First-principles data

Compound & Symmetry & System & Functional & Remark & Result \\
\hline
D019 TiCo3 & P63/mmc & (0001) surface, 8.2 Å film & PBEsol & doubtful & density of states N(E) averaged over approximately E$_F$ ± 0.2 eV 1.111 states/eV per atom \\
chromium platinum boride Cr$_2$Pt$_6$B & - & (111)-oriented slab, around 14 Å in thickness, indices relative to the ordered structure's axes, outermost Cr exchanged for W & r2SCAN & - & density of states N(E) averaged over approximately E$_F$ ± 0.2 eV 0.617 states/eV per atom; spin polarisation near the Fermi level 54.19 %; maximum local spin moment 3.759 Bohr magnetons \\
La-Y-Ag-Cu compound LaYAgCu & - & (110)-oriented slab, ≈8 Å thick, Ag → Au substitution at the outermost Ag sites & HSE06 & - & density of states N(E) averaged over approximately E$_F$ ± 0.2 eV 0.642 states/eV per atom \\
Mg-Sc-Ir compound MgSc$_2$Ir & - & (110)-oriented slab, around 9 Å in thickness, indices relative to the ordered structure's axes, outermost Ir exchanged for Rh & r2SCAN & - & density of states N(E) averaged over approximately E$_F$ ± 0.2 eV 0.820 states/eV per atom \\